r2SCANh run on CuGa15As15I (Cm) finished: formation energy from the elements = -0.4 eV atom⁻¹